Simulation summary

According to r²SCAN, orthorhombic Ca<sub>2</sub>ScO<sub>3</sub> (Immm, no. 71) has a density of 3.79 g/cm³, an energy above competing phases of 92 meV/atom, a cohesive energy of 5.92 eV/atom and a states at Fermi level of 0.28 per eV per atom.
At the r²SCAN level, orthorhombic GaVO<sub>4</sub> (Cmcm, no. 63) shows a density of 4.46 g/cm³, an energy above competing phases of -15 meV/atom and a cohesive energy of 5.48 eV/atom.
At the r²SCAN level, monoclinic Cu<sub>3</sub>SnP<sub>7</sub> (P2<sub>1</sub>/m, no. 11) shows a density of 4.50 g/cm³, an energy above competing phases of 18 meV/atom and a cohesive energy of 3.67 eV/atom.
At the r²SCAN level, rhombohedral Nb<sub>4</sub>MoC<sub>5</sub> (R-3m, no. 166) shows a density of 7.92 g/cm³, an energy above competing phases of 71 meV/atom, a cohesive energy of 7.42 eV/atom and a states at Fermi level of 0.42 per eV per atom.
According to r²SCAN+rVV10, rhombohedral MoTe<sub>3</sub>O<sub>9</sub> (R-3, no. 148) has a density of 5.69 g/cm³, an energy above competing phases of 14 meV/atom and a cohesive energy of 4.41 eV/atom.
According to r²SCAN+rVV10, cubic HfOS (P2<sub>1</sub>3, no. 198) has a density of 8.28 g/cm³, an energy above competing phases of -19 meV/atom and a cohesive energy of 7.06 eV/atom.
According to r²SCAN+rVV10, tetragonal V<sub>2</sub>O<sub>5</sub> (P4, no. 75) has a density of 3.56 g/cm³, an energy above competing phases of 9 meV/atom and a cohesive energy of 5.94 eV/atom. When V2O5 (Pmmn) is measured, the density is 3.357 g/cm³ and the cohesive energy is 5.56 eV per atom.
According to vdW-DF3-opt2, orthorhombic PdSnSe (Pca2<sub>1</sub>, no. 29) has a density of 7.96 g/cm³, an energy above competing phases of -42 meV/atom and a states at Fermi level of 0.13 per eV per atom.
At the r²SCAN level, CsBiSc2O6 (R-3) shows a density of 4.52 g/cm³, an energy above competing phases of 65 meV/atom and a cohesive energy of 5.29 eV/atom.
At the r²SCAN+U level, hexagonal Ca<sub>10</sub>V<sub>6</sub>O<sub>25</sub> (P-6, no. 174) shows a density of 3.12 g/cm³ and an energy above competing phases of -11 meV/atom.
At the r²SCAN+rVV10 level, orthorhombic BeVF<sub>4</sub> (Cmcm, no. 63) shows a density of 3.39 g/cm³, an energy above competing phases of 35 meV/atom and a cohesive energy of 5.30 eV/atom.
According to r²SCAN, trigonal Mn<sub>3</sub>FeS<sub>4</sub> (P-3m1, no. 164) has a density of 4.39 g/cm³ and a cohesive energy of 4.19 eV/atom.